Compound, Space group, Case, Theory, Remark, Result
Ru, P63/mmc, "in biaxial tension in (11-20), equal strains in the plane, free along its normal", DFT (r2SCAN), past the first instability in r2SCAN, ε_⊥ at biaxial strain ε_∥ = 8% -3.8 %; ε_⊥ at biaxial strain ε_∥ = 10% -4.6 %; ε_⊥ at biaxial strain ε_∥ = 12% -5.5 %; ε_⊥ at biaxial strain ε_∥ = 14% -6.6 %; ε_⊥ at biaxial strain ε_∥ = 15% -7.2 %; ε_⊥ at biaxial strain ε_∥ = 16% -9.4 %
4H-SiC, -, "As–B complex (As_Si–B_C), in its lowest form at each charge", DFT (r2SCAN), not checked against measurements, "P_min (q = 0), lowest principal value of the elastic dipole tensor P_ij (P > 0 for expansion) 9.1 eV; intermediate principal elastic dipole component, charge 0 (sign convention: positive = expansive) 10.0 eV; highest principal component of the elastic dipole tensor, P_max (charge state 0, positive for expansion of the host) 10.1 eV"
monoclinic ZrO2, P2_1/c, "F–Ge complex (F_O–Ge_Zr), charge 0, spin 1/2, on the O site with 3 Zr at a mean 2.09 Å, about C1 symmetry, nucleus: Ge with 4 O at 1.83 to 2.23 Å, part of the defect and with the most spin", hybrid DFT (HSE06), this charge is never the stable one; the isotropic part lacks core polarization, germanium-73 hyperfine tensor eigenvalue closest to zero -1109 MHz; ⁷³Ge principal hyperfine coupling constant of intermediate magnitude -1110 MHz; principal ⁷³Ge HFCC of greatest magnitude -1151 MHz
Ti, P63/mmc, "Cl migration by the interstitial mechanism, in the fastest direction, within the (001) plane", PBEsol + harmonic transition-state theory on rescaled r2SCAN geometries and vibrations, not checked against measurements, log₁₀[D(100 °C)/(m² s⁻¹)] -20.8; log₁₀[D(400 °C)/(m² s⁻¹)] -14.4; log₁₀[D(800 °C)/(m² s⁻¹)] -11.4; Arrhenius activation energy E_a of diffusion at 400 °C 1.07 eV; log10 of the diffusion pre-exponential factor D_0 (m²/s) at 400 °C -6.4
α-cristobalite SiO2(101) with a single-silanol density of 4.9 nm⁻², -, "band of the O-H stretch of weakly hydrogen-bonded OH bonded to Si (the lower in wavenumber of 2 such; 2 modes per cell) at the reacting site after the step O-SiMe3* + AlCl3 → O-AlCl2* + SiMe3Cl (earlier: SiMe3(NMe2) binds at O-H and loses NMe2 as HNMe2), 1.6 nm² cell", r2SCAN+rVV10, the product may have lower forms, "mean internuclear distance r of the bonds taking part in the stretch 0.969 Å; k_∥ (Cartesian, interatomic, along the bond) 46.6 eV/Å²; H···Cl/O H-bond length 2.37 Å"
the aqueous oxidation of the Ge-Si bond of GeH(SiH3)(OH)-SiH3 (a cluster model of SiGe) by H2SO5, -, "3 further explicit waters, etchant at 1 mol/L, its parts already together, one-step oxidation", PBE0-D3(BJ)/SMD//B3LYP-D4, this method missed its lab check, "free energy of the pre-reaction complex with respect to the isolated reactants at 25 °C 8.4 kJ mol⁻¹; G_TS − G_reactants (separated reactants) for forming Ge-O and Si-O, breaking Ge-Si and O-O and transferring 3 H, at 25 °C 73.2 kJ mol⁻¹; free energy of the product complex with respect to the isolated reactants at 25 °C -435.3 kJ mol⁻¹"
hydroxylated wurtzite ZnO(0001) (5.6 bridging OH/nm²), -, "C atom (bonded to H and 2 C; one of 5 alike) of intact adsorbed aniline, coverage 0.92 per nm²", HSE06 ΔSCF on r2SCAN+rVV10 geometries, not checked against measurements; the slab has an unscreened polarization field; a bond of the surface opens, "core-electron binding-energy shift of C 1s relative to C bonded to H and 2 C in aniline vapour, averaged over 5 such atoms -1.43 eV"
Ti5Si3, P63/mcm, "S migration by the interstitial mechanism, in the fastest direction, along [001]", PBEsol + harmonic transition-state theory on rescaled r2SCAN geometries and vibrations, not checked against measurements; a lower path may have been missed, log₁₀[D(100 °C)/(m² s⁻¹)] -51.9; log₁₀[D(400 °C)/(m² s⁻¹)] -31.5; log₁₀[D(800 °C)/(m² s⁻¹)] -22.1; Arrhenius activation energy E_a of diffusion at 400 °C 3.37 eV; log10 of the diffusion pre-exponential factor D_0 (m²/s) at 400 °C -6.3